Calculated properties

formula  system  theory  remark  result
TiN(100) slab, initially bare, with H surface coverage of 11.2 atoms per square nanometre  0.71 nm² slab cell  r²SCAN+rVV10  a rebuilt layer, which a real surface needn't reach; from a provisional projection  mean ICOHP of the intact back bonds to Ti before the modification (lifted surface N bonded to 3 H of the added atoms) -3.38 eV; mean ICOHP of the intact back bonds to Ti after the modification (lifted surface N bonded to 3 H of the added atoms) -2.53 eV
HCl-covered rutile TiO2(110) (3.5 HCl/nm², initially bare)  1.15 nm² slab cell  r²SCAN+rVV10  a rebuilt layer, which a real surface needn't reach; from a provisional projection; sensitive to the slab's thickness  mean ICOHP of the intact back bonds to Ti before the modification (surface O bonded to 1 H of the added atoms) -6.06 eV; mean ICOHP of the intact back bonds to Ti after the modification (surface O bonded to 1 H of the added atoms) -3.81 eV